ordered Cu2HgSiS2Te1.5Se0.5 [P1] / HSE06 hybrid DFT / theoretical E_gap: 1.07 eV
MgScRhPt [F-43m], (110) face, film 8.9 angstroms in thickness / HSE06 hybrid DFT / theoretical E_gap: 0.00 eV